Simulation summary

R8 Si | Tersoff (force field) | C44 29.80 GPa | Hill-averaged Poisson ratio 0.308 | calculated Vickers hardness (empirical relation) 6.049 GPa | longitudinal sound velocity v_l (polycrystalline) 7.508 km/s | polycrystalline transverse sound velocity 3.953 km/s | Debye temperature from elastic constants 500.4 K; vs experiment: Si (Fd-3m): Poisson's ratio 0.28 (298 K), longitudinal speed of sound 8.43 km/s (approximate), transverse speed of sound 5.34 km/s; Si (cubic, Fd-3m): Knoop hardness 1150 kgf/mm² (298 K); Si (diamond, Fd-3m): Debye temperature 658 K (below 4 K)
Cu3Ge [Pm-3m, #221] | DFT (PBEsol) | C44 59.45 GPa | Hill-averaged Poisson ratio 0.351 | longitudinal sound velocity v_l (polycrystalline) 4.904 km/s | polycrystalline transverse sound velocity 2.352 km/s | Debye temperature from elastic constants 340.7 K
YHfZr3AlN2 [P3m1, #156] | SevenNet-0 (machine-learned potential) | C44 34.18 GPa
InGa2PBi2 [I-4m2, #119] | MACE-MPA-0 (machine-learned potential) (remark: doubtful: it relaxed to a cell whose proportions differ from the given one's by over 8%) | C44 10.71 GPa | Hill-averaged Poisson ratio 0.397 | longitudinal sound velocity v_l (polycrystalline) 2.939 km/s | polycrystalline transverse sound velocity 1.212 km/s | Debye temperature from elastic constants 131.1 K
Heusler Ni2MgIn | DFT (PBE) | C44 75.50 GPa | Hill-averaged Poisson ratio 0.344
CoNi2Fe2 [R3m, #160] | PET-OMat-S (machine-learned potential) | C44 48.25 GPa | Hill-averaged Poisson ratio 0.336 | longitudinal sound velocity v_l (polycrystalline) 5.343 km/s | polycrystalline transverse sound velocity 2.655 km/s | Debye temperature from elastic constants 397.2 K
PbGe11 [P3m1, #156] | PET-OMAD-S (machine-learned potential) | C44 26.25 GPa | Hill-averaged Poisson ratio 0.267 | longitudinal sound velocity v_l (polycrystalline) 4.133 km/s | polycrystalline transverse sound velocity 2.330 km/s | Debye temperature from elastic constants 266.8 K
CdHg2STe2 [P3m1, #156] | MACE-MPA-0 (machine-learned potential) | C44 11.62 GPa | Hill-averaged Poisson ratio 0.335 | longitudinal sound velocity v_l (polycrystalline) 2.854 km/s | polycrystalline transverse sound velocity 1.421 km/s | Debye temperature from elastic constants 147.0 K